## TiSi2 [P3212], Mg substituting for Ti, 1 in 9
PBEsol results
substitution energy: 2.8 eV

## NiAl8 [I4/mmm], Si substituting for Al (next to 11 Al and 1 Ni), 1 in 24
HSE06 results
remark: doubtful
substitution energy: 0.4 eV